Calculated properties

[ωB97X-D3(BJ)] gas-phase protolysis Mo(CH2CHCH2)Cp(CO)2 + (CH3)3CNH2 → Mo((CH3)3CNH)Cp(CO)2 + CH3CHCH2: r(Mo–C) of the reacting bond in the first reactant = 2.20 Å, Mayer bond index for the Mo-C bond that reacts in the first reactant = 1.98, Hirshfeld atomic charge on molybdenum in reactant 1 = 0.38 e, H–N interatomic distance for the bond undergoing reaction in the second reactant = 1.02 Å, second-reactant Mayer bond order for the H–N bond that undergoes reaction = 0.99
[ωB97X-D3(BJ)] gas-phase reaction Mo(MeCp)(CO)2(NO) + SiH(OSiH3)3 → MoH(CO)2(NO) + Si(OSiH3)3(cyclo[C(CH3)CHCHCHCH]), second reactant: a molecular model of a hydride; surface modeled: silica: r(Mo–C) of the reacting bond in the first reactant = 2.33 Å, Mayer bond index for the Mo-C bond that reacts in the first reactant = 1.75, Hirshfeld atomic charge on molybdenum in reactant 1 = 0.35 e, Si–H interatomic distance for the bond undergoing reaction in the second reactant = 1.47 Å, second-reactant Mayer bond order for the Si–H bond that undergoes reaction = 0.97, Hirshfeld charge of the reacting Si atom in the second reactant = 0.56 e